DFT results

With optB88-vdW//rev-vdW-DF2, we obtain for the reaction Rh(acac)2* → Rh(acac)* + acac* on Al/Rh-terminated RhAl(110) (acac: acetylacetonate) (remark: the same calculation in rev-vdW-DF2 missed its lab check; the barrier may be far too high, as the path may not begin at the reactant's lowest pose) an activation barrier from the adsorbed reactant of 0.78 eV. Calculations on Se on Si's site in diamond cubic Si in Fd-3m with DD-RSH-CAM yield a zero phonon line (electron capture at charge +2) of 0.65 eV. Calculations on N₂H₄(a) → NH₂NH(a) + H(a) on the Mo(110) surface with a preadsorbed bromine density of 6.2 atoms/nm² (1.12 nm² cell) with harmonic transition-state theory on optB88-vdW//rev-vdW-DF2 (remark: the same calculation in rev-vdW-DF2 missed its lab check on clean surfaces' barriers) yield a log10 of the forward rate constant in s⁻¹ (200 °C) of 6.4, a log10 of the forward rate constant in s⁻¹ (300 °C) of 7.5, a log10 of the forward rate constant in s⁻¹ (400 °C) of 8.4 and a log10 of the backward rate constant in s⁻¹ (300 °C, per site at unit coverages) of -1.5. Calculations on an In atom (bonded to 5 O; 2.51 Å from the defect) at interstitial H (charge +1; as a hydroxyl; nearest metals Ga at 2.3 Å, In at 2.5 Å, In at 2.5 Å, Ga at 2.7 Å and Ga at 2.9 Å) in amorphous oxide of In and Ga in the atomic ratio 1:2 with HSE06 on r²SCAN geometries (remark: such values missed their lab check, which had only other elements; a learned potential made the glass) yield a quadrupole coupling C_Q of ¹¹⁵In of -298 MHz.